Calculated properties

Formula	Case	Theory	Remark	Potential energy with respect to the substrate at rest and the projectile at infinite separation [eV]
H-terminated Si(111) with 7.8 H per nm² replaced by F	one impact of a neutral 50 eV Ar atom, impinging normally, impact parameters 1.72 Å (F, 1.6 Å above the top) and 1.72 Å (Si, at the top), slab 0 K, at the peak-force instant for the projectile	RPBE on r2SCAN geometries	not checked against measurements; one trajectory, not a mean	25.08
free monolayer of h-BN	one impact of a neutral 5 eV Cl atom, incident along the normal, on a line that passes 0.71 Å from B at the top and 0.73 Å from N at the top, slab at 0 K, at the moment of the greatest force on the projectile	r2SCAN+rVV10 on r2SCAN geometries	not checked against measurements; one trajectory, not a mean	2.56
hydroxylated monoclinic HfO2(-111) with 2.3 singly coordinated and 2.3 bridging OH per nm², after OH-for-Cl exchange at 3.1 per nm²	one impact of a neutral 25 eV Ar atom, 0° incidence, aim 0.1 Å from the highest Hf atom, line of flight 1.87 Å from O at 0 Å and 0.10 Å from Hf at −1.0 Å relative to the top, T_slab = 0 K, at F_max on the projectile	RPBE on r2SCAN geometries	not checked against measurements; one trajectory, not a mean	20.84
bare Ru(0001)	one impact of a neutral 25 eV H atom, incident along the normal, on a line that passes 0.77 Å from Ru at the top and 1.30 Å from Ru 2.0 Å below the top, slab at 0 K, at the moment of the greatest force on the projectile	r²SCAN	not checked against measurements; one trajectory, not a mean; leaves out the loss to the electrons, which may be larger	18.39
clean (100) surface of TiN	one impact of a neutral 25 eV Cl atom, 0 K slab, normal-incidence trajectory whose line lies 1.08 Å from N at the top and 1.12 Å from Ti 0.2 Å under the top, taken at the projectile's force maximum	r²SCAN	not checked against measurements; one trajectory, not a mean	11.15
reconstructed a-SiO2 surface with F	one impact of a neutral 25 eV Ar atom, incident along the normal, aimed at a point 0.1 Å from the highest atom, which is F, on a line that passes 0.10 Å from F 0.8 Å above the top and 1.02 Å from Si 0.4 Å below the top, slab at 0 K, at the moment of the greatest force on the projectile	r2SCAN+rVV10 on r2SCAN geometries	not checked against measurements; one trajectory, not a mean; a learned potential made the glass	10.11
Mo(110) surface with θ_O = 0.5 ML in threefold hollow sites and (2×1) order	one impact of a neutral 50 eV Ar atom, normal incidence, aimed 0.1 Å from the highest atom (O), path passing 0.10 Å from O 1.1 Å above the top and 1.65 Å from Mo at the top, slab at 0 K, at peak force on the projectile	r2SCAN+rVV10 on r2SCAN geometries	not checked against measurements; one trajectory, not a mean	19.68
bare monoclinic ZrO2(-111)	one impact of a neutral 25 eV Ar atom, incident along the normal, on a line that passes 0.79 Å from O 1.2 Å below the top and 1.61 Å from Zr 1.2 Å below the top, slab at 0 K, at the moment of the greatest force on the projectile	r²SCAN	not checked against measurements; one trajectory, not a mean	12.02
clean (100) surface of MgO	one impact of a neutral 50 eV Ar atom, impinging along the normal 0.1 Å from the top atom (O), path 0.09 Å from O at the top and 0.10 Å from Mg sunk 2.1 Å below the top, 0 K substrate, snapshot at maximum force on the projectile	r²SCAN	not checked against measurements; one trajectory, not a mean	17.80
initially bare Cu(111), after adding 9.1 Cl per nm²	one impact of a neutral 15 eV Ar atom, incident along the normal, aimed at a point 0.1 Å from the highest atom, which is Cl, on a line that passes 0.11 Å from Cl 1.6 Å above the top and 1.10 Å from Cu 0.4 Å below the top, slab at 0 K, at the moment of the greatest force on the projectile	r²SCAN	not checked against measurements; one trajectory, not a mean	7.97
pristine W(100)	one impact of a neutral 25 eV He atom, normal incidence, impact parameters 1.86 Å and 1.99 Å to two topmost W atoms, T = 0 K, at maximum force on the projectile	r²SCAN	not checked against measurements; one trajectory, not a mean	22.43
monolayer of WS2	one impact of a neutral 25 eV Ar atom, incident along the normal, aimed at a point 0.1 Å from the highest atom, which is S, on a line that passes 0.10 Å from S at the top and 1.73 Å from W 1.6 Å below the top, slab at 0 K, at the moment of the greatest force on the projectile	RPBE on r2SCAN geometries	not checked against measurements; one trajectory, not a mean	13.10
monolayer of MoS2	one impact of a neutral 50 eV Ar atom, incident at 75° from the normal, on a line that passes 1.18 Å from S at the top and 0.63 Å from S at the top, slab at 0 K, at the moment of the greatest force on the projectile	r²SCAN	not checked against measurements; one trajectory, not a mean	6.12
clean amorphous Al2O3 surface	one impact of a neutral 50 eV Ar atom, at normal incidence, lateral offsets 0.83 Å from O (1.5 Å down from the top) and 1.21 Å from Al (1.9 Å down from the top), surface at 0 K, at F_max on the projectile	PBEsol on r2SCAN geometries	not checked against measurements; one trajectory, not a mean; a learned potential made the glass	14.58
reconstructed adsorbate-free β-Si3N4(0001)	one impact of a neutral 35 eV Ar atom, incident along the normal, aimed at a point 0.1 Å from the highest Si atom, on a line that passes 0.10 Å from Si 0.6 Å below the top and 1.66 Å from N at the top, slab at 0 K, at the moment of the greatest force on the projectile	RPBE on r2SCAN geometries	not checked against measurements; one trajectory, not a mean	20.35
pristine Al(100)	one impact of a neutral 25 eV Ar atom, arriving at 90° to the surface plane, directed at a point 0.1 Å from the highest aluminum atom, line of approach 0.10 Å from top Al and 1.90 Å from Al 2.1 Å down from the top, target at 0 K, as the force on the impinging particle reaches its maximum	r2SCAN+rVV10 on r2SCAN geometries	not checked against measurements; one trajectory, not a mean	10.87